{"compound": "Gd3Pd6Sb5", "space_group": "Pmmn", "method": "r2SCAN", "partial DOS of Gd 5d states at EF per eV and Gd atom": 0.51, "partial DOS of Gd 4f states at EF per eV and Gd atom": 0.063, "partial DOS of Pd 4d states at EF per eV and Pd atom": 0.24, "partial DOS of Sb 5s states at EF per eV and Sb atom": 0.030, "partial DOS of Sb 5p states at EF per eV and Sb atom": 0.38}
{"compound": "Ti2CuO5", "space_group": "C2/c", "method": "r2SCAN+U", "⟨V_Bader⟩(Cu) [Å^3]": 9.1, "⟨V_Bader⟩(Ti) [Å^3]": 7.0, "⟨V_Bader⟩(O) [Å^3]": 12.4}